{"compound": "W3TaO8", "space_group": "Pmmm, orthorhombic", "system": "-1.5% biaxial strain in the (100) plane", "method": "PET-OMAD-S (machine-learned potential)", "total energy per atom referenced to zero strain [meV per atom]": 8.471, "mean in-plane stress (negative in compression) [GPa]": -7.948}
{"compound": "HfSi5N8", "space_group": "R-3m, rhombohedral", "method": "MACE-MPA-0+D3(BJ) (machine-learned potential)", "enthalpy of formation [eV/atom]": -1.09}